Calculated properties

According to HSE06, a vacancy on the Hf sublattice in monoclinic HfO2 (charge +1, spin 1/2, about C1 symmetry, nucleus: O with 3 Hf at 2.10 to 2.22 Å and 1 O at 2.19 Å, with the most spin) (remark: a lower, rearranged state exists; the state is in doubt) has a ¹⁷O A_iso of -39.0 MHz, a uniaxial hyperfine constant b of the oxygen-17 nucleus (A∥ = a + 2b) of -106 MHz, a ¹⁷O nuclear quadrupole coupling e²Qq/h of -10.9 MHz, a quadrupolar asymmetry parameter η_Q of 0.09, a Voronoi spin population of the atom of 0.671 electrons and a site-projected net spin of s character (PAW sphere) of 0.010 electrons.